## BaBiAs [C2/m]
r²SCAN+rVV10 results
As 4s electron count per atom (filled states): 1.8
centre of gravity of the occupied As 4s states with respect to the Fermi energy: -9.99 eV
As 4p electron count per atom (filled states): 4.2
centre of gravity of the occupied As 4p states with respect to the Fermi energy: -2.04 eV

## SrCa2LaIn4 [R-3m]
DFT (r2SCAN) results
La 5d electron count per atom (filled states): 2.3
centre of gravity of the occupied La 5d states with respect to the Fermi energy: -2.05 eV
La 4f electron count per atom (filled states): 0.1
centre of gravity of the occupied La 4f states with respect to the Fermi energy: -0.88 eV
In 5s electron count per atom (filled states): 1.5
centre of gravity of the occupied In 5s states with respect to the Fermi energy: -5.34 eV

## Ni$_{6}$Zr$_{3}$Ge$_{5}$ [No. 59]
DFT (r2SCAN) results
Zr 4d electron count per atom (filled states): 3.1
centre of gravity of the occupied Zr 4d states with respect to the Fermi energy: -2.70 eV
Ni 3d electron count per atom (filled states): 8.9
centre of gravity of the occupied Ni 3d states with respect to the Fermi energy: -2.18 eV
Ge 4s electron count per atom (filled states): 1.4
centre of gravity of the occupied Ge 4s states with respect to the Fermi energy: -9.58 eV

## Zr5Fe3 [P4/mmm]
DFT (r2SCAN) results
Zr 4d electron count per atom (filled states): 3.2
centre of gravity of the occupied Zr 4d states with respect to the Fermi energy: -1.79 eV
Fe 3d electron count per atom (filled states): 6.9
centre of gravity of the occupied Fe 3d states with respect to the Fermi energy: -1.77 eV

## C$_{30}$H$_{24}$O$_{4}$P$_{2}$ [No. 2]
r²SCAN+rVV10 results
O 2p electron count per atom (filled states): 4.8
mean energy of the filled oxygen 2p states measured from the valence band edge: -3.20 eV

## peretaite (CaSb$_{4}$O$_{4}$(SO$_{4}$)$_{2}$(OH)$_{2}$·2H$_{2}$O)
r²SCAN+rVV10 results
Sb 5s electron count per atom (filled states): 1.6
mean energy of the filled antimony 5s states measured from the valence band edge: -5.74 eV
Sb 5p electron count per atom (filled states): 1.5
mean energy of the filled antimony 5p states measured from the valence band edge: -3.44 eV
H 1s electron count per atom (filled states): 0.3
mean energy of the filled hydrogen 1s states measured from the valence band edge: -6.82 eV

## AgK$_{2}$RbO$_{2}$ [No. 58]
DFT (r2SCAN) results
O 2p electron count per atom (filled states): 5.3
mean energy of the filled oxygen 2p states measured from the valence band edge: -1.11 eV

## monoclinic PuBO3 [P21/m]
r²SCAN+U results
Pu 6d electron count per atom (filled states): 1.1
mean energy of the filled plutonium 6d states measured from the valence band edge: -5.53 eV
Pu 5f electron count per atom (filled states): 5.2
mean energy of the filled plutonium 5f states measured from the valence band edge: -0.88 eV
B 2p electron count per atom (filled states): 1.0
mean energy of the filled boron 2p states measured from the valence band edge: -6.65 eV

## InZr$_{2}$Hf$_{3}$ [No. 65]
DFT (r2SCAN) results
In 5p electron count per atom (filled states): 2.5
centre of gravity of the occupied In 5p states with respect to the Fermi energy: -2.49 eV

## C15H5BBr6F2N2 [C2/c]
r²SCAN+rVV10 results
N 2p electron count per atom (filled states): 3.5
mean energy of the filled nitrogen 2p states measured from the valence band edge: -6.11 eV
Br 4p electron count per atom (filled states): 4.9
mean energy of the filled bromine 4p states measured from the valence band edge: -3.08 eV
F 2p electron count per atom (filled states): 5.5
mean energy of the filled fluorine 2p states measured from the valence band edge: -5.00 eV

## Bi$_{2}$GaCa [No. 129]
r²SCAN+rVV10 results
Ga 4s electron count per atom (filled states): 1.4
centre of gravity of the occupied Ga 4s states with respect to the Fermi energy: -5.81 eV
Ga 4p electron count per atom (filled states): 2.0
Bi 6s electron count per atom (filled states): 1.8
centre of gravity of the occupied Bi 6s states with respect to the Fermi energy: -10.93 eV
Bi 6p electron count per atom (filled states): 3.5

## C$_{10}$H$_{12}$FeN$_{6}$O$_{2}$PdS$_{4}$ [No. 2]
r²SCAN+rVV10 results
Fe 3d electron count per atom (filled states): 6.1
mean energy of the filled iron 3d states measured from the valence band edge: -3.70 eV
Pd 4d electron count per atom (filled states): 9.0
mean energy of the filled palladium 4d states measured from the valence band edge: -3.18 eV
C 2p electron count per atom (filled states): 2.4
mean energy of the filled carbon 2p states measured from the valence band edge: -6.37 eV

## BiBa$_{2}$SbO$_{6}$ [No. 201]
DFT (r2SCAN) results
Sb 5s electron count per atom (filled states): 0.7
mean energy of the filled antimony 5s states measured from the valence band edge: -8.41 eV
Sb 5p electron count per atom (filled states): 1.1
mean energy of the filled antimony 5p states measured from the valence band edge: -5.12 eV
O 2p electron count per atom (filled states): 5.2
mean energy of the filled oxygen 2p states measured from the valence band edge: -2.82 eV

## Sm$_{2}$SCl$_{4}$ [No. 15]
DFT (r2SCAN) results
Sm 5d electron count per atom (filled states): 1.6
S 3p electron count per atom (filled states): 4.7
mean energy of the filled sulfur 3p states measured from the valence band edge: -0.91 eV
Cl 3p electron count per atom (filled states): 5.4
mean energy of the filled chlorine 3p states measured from the valence band edge: -2.35 eV

## Ba2Ca3Au4 [P21/c]
DFT (r2SCAN) results
Ba 5p electron count per atom (filled states): 6.0
centre of gravity of the occupied Ba 5p states with respect to the Fermi energy: -14.24 eV
Au 5d electron count per atom (filled states): 9.9
centre of gravity of the occupied Au 5d states with respect to the Fermi energy: -4.77 eV

## rhombohedral FeGaF6 [R-3]
r²SCAN+U results
F 2p electron count per atom (filled states): 5.7
mean energy of the filled fluorine 2p states measured from the valence band edge: -2.04 eV